Calculated properties

- glaserite-type K3NaMo2O8 (P-3m1): DFT-r2SCAN E_f -2.27 eV per atom